According to HSE06, a neutral silicon monovacancy (V$_\text{Si}$) in Pd$_4$Ni$_2$Ge$_2$Si in #38 (36 atoms per supercell, pure elements as reference) (remark: doubtful: it includes the strain energy of another functional's geometry) has a ΔE$_f$ of 3.75 eV.
According to r²SCAN, a neutral Si-on-Ge antisite (site 5 of 5) in Ge3Si in C2 (24-atom cell, Ge-rich) has a ΔE$_f$ of -0.69 eV.
According to r²SCAN, a neutral aluminum-on-phosphorus antisite defect (Al$_\text{P}$) (site 1 of 4) in CdAl$_4$P$_4$Se in #160 (40 atoms per supercell, pure elements as reference) (remark: doubtful) has a ΔE$_f$ of 3.91 eV.
At the PBEsol level, a Np$_2$Rh$_2$In(100) slab in #127 (t$_{film}$ = 11.2 Å) shows a vacuum work function of 3.35 eV.
At the r²SCAN level, AgSnCrSe$_3$ in #63 (remark: doubtful: differences from other cells or methods may come from unequal k-meshes, smearings or other settings) shows an electron spin polarization in an energy window around E$_F$ of 66.37 %.
At the AM05 level, Ba$_2$Sr$_2$SeTe$_3$ in #65 shows a longitudinal sound speed in the polycrystalline material of 3.487 km/s, an aggregate shear-wave velocity V$_S$ of 2.011 km/s and a Θ$_D$ (elastic) of 197.6 K.
According to optB88-vdW, a neutral Pt vacancy in Nb6PtGe in Pm-3 (32-atom cell, from the pure elements) (remark: doubtful: it includes the strain energy of another functional's geometry) has a ΔE$_f$ of 4.16 eV.
According to HSEsol, a nickel substitutional on iron (Ni$_\text{Fe}$) in monoclinic iron(III) arsenate (1 out of 8) (remark: not the ground state) has a computed E$_{gap}$ (HOMO-LUMO) of 1.883 eV and a maximum atom-resolved spin moment of 4.089 μB.
According to mBJ, a phosphorus substitutional on tellurium (P$_\text{Te}$) in tellurium(VI) oxide in #167 (1 out of 8) has a total spin moment m$_s$ of the cell of 1 μB and a maximum atom-resolved spin moment of 0.176 μB.
At the PET-MAD-S 1.6 (machine-learned potential) level, the (110) surface of VRu2Ga in Fm-3m (8.4 Å film) shows a surface energy per unit area of 2.48 J/m^2.
According to HSE06, a lead diselenide(110) slab in #205 (t$_{film}$ = 10.1 Å) (remark: doubtful: it includes the strain energy of another functional's geometry) has a surface energy per unit area of 0.29 J/m^2.
According to HSE06, the (010) surface of InGaP2 in Pmc21 (13.9 Å film) has an ionisation energy of 5.46 eV.
At the r²SCAN level, Hg4Se3S in Cm shows an incompressibility of 51 GPa.
At the PBEsol+DMFT level, Ti$_2$Ta$_2$AlC$_3$ in #156 shows a largest lasting magnetic moment of any d shell in the paramagnetic regime of 0.123 μB and a maximum equal-time d-shell moment of 1.559 μB.
At the r²SCAN+D3(BJ)+SOC level, a neutral hafnium-on-rhodium antisite defect (Hf$_\text{Rh}$) in Hf$_3$Rh$_2$Al$_3$ in #189 (24 atoms per supercell, pure elements as reference) (remark: doubtful: it includes the strain energy of another functional's geometry) shows a ΔE$_f$ of 3.95 eV.
At the r²SCAN level, an Ir$_2$Si(100) slab in #62 (t$_{film}$ = 13.1 Å) shows a vacuum work function of 4.95 eV.